Simulation summary

With r2SCAN+rVV10, we obtain for one H2O molecule in non-crystalline SiO2 with 1 mol of OH per 6 mol of Si (simulation cell Si36O75H6) (passing through a ring of 7 Si and 7 O at one periodic cell's bottleneck, centred 2.25 Å from the nearest atom of the undisturbed structure, closest contact 1.62 Å between H of the gas and O of the glass) (remark: the glass is a bond-switching model; a lower path may be missing) a length of the hop over the barrier of 2.4 Å, a largest net move of an atom of the glass in the hop over the barrier of 1.2 Å, a barrier of that single hop from its shallower side (at coarser settings) of 0.42 eV and a barrier of that single hop from its deeper side (at coarser settings) of 0.45 eV.
Calculations on one CH4 molecule in densified amorphous SiO2 network (passing through a ring of 8 Si and 8 O at one periodic cell's bottleneck, centred 1.65 Å from the nearest atom of the undisturbed structure, closest contact 1.94 Å between H of the gas and O of the glass) with r2SCAN+rVV10 (remark: the glass is a bond-switching model) yield a length of the hop over the barrier of 6.6 Å, a largest net move of an atom of the glass in the hop over the barrier of 0.6 Å, a barrier of that single hop from its shallower side (at coarser settings) of 1.16 eV and a barrier of that single hop from its deeper side (at coarser settings) of 2.65 eV.
With r2SCAN+rVV10, we obtain for one Ar atom in organosilicate glass (SiCOH) with two methyl groups to three Si (modelled as Si27C18O45H54) (at one cell's bottleneck, centred 1.14 Å from the nearest atom of the undisturbed glass, closest contact Ar to H 2.66 Å) (remark: the glass is a bond-switching model) a length of the hop over the barrier of 6.5 Å, a largest net move of an atom of the glass in the hop over the barrier of 2.3 Å, a barrier of that single hop from its shallower side (at coarser settings) of 0.61 eV and a barrier of that single hop from its deeper side (at coarser settings) of 0.71 eV.
With r2SCAN+rVV10, we obtain for one HCl molecule in organosilicate glass (SiCOH) with CH3/Si = 1 (Si22C22O33H66 model) (at the migration bottleneck of one glass model, centred 1.46 Å from the nearest atom before gas insertion, tightest contact 2.29 Å from guest H to host H) (remark: the glass is a bond-switching model; the top is approximate, as no saddle converged) a length of the hop over the barrier of 3.8 Å, a largest net move of an atom of the glass in the hop over the barrier of 0.9 Å, a barrier of that single hop from its shallower side (at coarser settings) of 0.21 eV and a barrier of that single hop from its deeper side (at coarser settings) of 0.31 eV.
With r2SCAN+rVV10, we obtain for one Xe atom in a-SiCN:H with 39 at.% H (modeled as Si36N22C28H54) (at the diffusion bottleneck of one supercell, ring containing 13 Si, 10 C and 3 N, centred 1.63 Å from the nearest atom of the undistorted network, closest approach Xe···H 2.60 Å) (remark: the glass is a bond-switching model) a length of the hop over the barrier of 5.6 Å, a largest net move of an atom of the glass in the hop over the barrier of 0.3 Å, a barrier of that single hop from its shallower side (at coarser settings) of 1.37 eV and a barrier of that single hop from its deeper side (at coarser settings) of 1.70 eV.